Ta2CrCo20B6 (Fm-3m) was studied in r2SCAN (remark: the magnetic order is undecided), where its magnetic moment per atom equals 0.6 μ_B/atom.